We ran optPBE-vdW on MgNi2O3 (space group C2/c) (remark: not the ground state; doubtful: it includes the strain energy of another functional's geometry) and found that its heat of formation is -1.49 eV/atom. When CaYB2O6 (space group R-3) is calculated with BLYP, the heat of formation is -3.04 eV/atom. When Cu₂₁Ir₂Ni (space group P2/m) is calculated with PET-OMat-S (machine-learned potential), the heat of formation is 0.04 eV/atom. When H₆ITl (space group R3̄m) is calculated with WC, the heat of formation is 0.49 eV/atom. We ran DFT (r2SCAN) on AsK₅LiSb (space group R3m) and found that its heat of formation is -0.54 eV/atom. We ran DFT (LDA) on C10H10Br6IN2P (space group C2/m) (remark: doubtful: it includes the strain energy of another functional's geometry) and found that its heat of formation is -0.23 eV/atom. We ran DFT (LDA) on O₂S (space group P4₂/mnm) (remark: doubtful: it includes the strain energy of another functional's geometry) and found that its heat of formation is -0.41 eV/atom. When a two-dimensional structure of InSbSnTe₄ is calculated with DFT (r2SCAN), the heat of formation is -0.24 eV/atom. When Bi₂InS₄ (space group Pbam) is calculated with DFT (r2SCAN), the heat of formation is -0.41 eV/atom. We ran hybrid DFT (HSE06) on Ag₂BaSnZn (space group Imm2) and found that its heat of formation is -0.31 eV/atom. We ran WC on NbNi₂Si₂ (space group I4/mmm) and found that its heat of formation is -0.63 eV/atom. When Ag₂BaMgO₈Ta₂ (space group P3̄) is calculated with DFT (PBEsol), the heat of formation is -2.29 eV/atom. We ran BLYP on Al₃InN₂Sb₂ (space group Cmm2) (remark: doubtful: it includes the strain energy of another functional's geometry) and found that its heat of formation is -0.42 eV/atom. When Au₂CuZn (space group P4/mmm) is calculated with hybrid DFT (HSE06) (remark: doubtful: it includes the strain energy of another functional's geometry), the heat of formation is -0.17 eV/atom. When ordered CaI₁.₅Br₀.₅ (space group P3̄m1) is calculated with hybrid DFT (HSE06), the heat of formation is -1.63 eV/atom. When C₆H₁₇BiN₂O₅ (space group P1̄) is calculated with rVV10, the heat of formation is -0.39 eV/atom. We ran MACE-MPA-0 (machine-learned potential) on Au₂CoGaSc₄ (space group R3̄m) and found that its heat of formation is -0.61 eV/atom. We ran LAK on LaPb₂Pt₂ (space group P4/nmm) (remark: doubtful: it includes the strain energy of another functional's geometry) and found that its heat of formation is -0.54 eV/atom. We ran OFR2 on Mo₂V (space group I4/mmm) and found that its heat of formation is -0.13 eV/atom. When Ir₂VZn (space group P4/mmm) is calculated with MACE-MPA-0 (machine-learned potential), the heat of formation is -0.40 eV/atom. When ReS₄Te₄W₃ (space group Pm) is calculated with rev-vdW-DF2, the heat of formation is -0.36 eV/atom. We ran hybrid DFT (HSE06) on MgPbSe₃Zn (space group P3m1) and found that its heat of formation is -0.84 eV/atom. We ran OFR2 on B₄HfN₄Ti₇ (space group Cm) (remark: doubtful: it includes the strain energy of another functional's geometry) and found that its heat of formation is -1.45 eV/atom. We ran PET-OMat-S (machine-learned potential) on Nb₂Ta₅ (space group R3̄m) and found that its heat of formation is 0.00 eV/atom. We ran r2SCAN+D3(BJ) on C28H26Ge2 (space group P-1) and found that its heat of formation is 0.01 eV/atom. When Gd2MnIr4As3 (space group P-4m2) is calculated with DFT (r2SCAN), the heat of formation is -0.79 eV/atom. We ran DFT (PBEsol) on Hg3SnSe3Te (space group Amm2) and found that its heat of formation is -0.18 eV/atom. We ran PET-OMat-S (machine-learned potential) on CoGe₃Pt₄ (space group I4/mmm) and found that its heat of formation is -0.14 eV/atom. We ran hybrid DFT (HSE06) on CsPZn (space group P6̄m2) and found that its heat of formation is -0.46 eV/atom. We ran DFT (PBEsol) on Ge₂NbW₂ (space group P4/mbm) and found that its heat of formation is 0.09 eV/atom. We ran rev-vdW-DF2 on YCuP2Te6 (space group P-31c) and found that its heat of formation is -0.22 eV/atom. We ran optB88-vdW on C₁₂H₃₂N₂S₉ (space group C2) and found that its heat of formation is -0.21 eV/atom.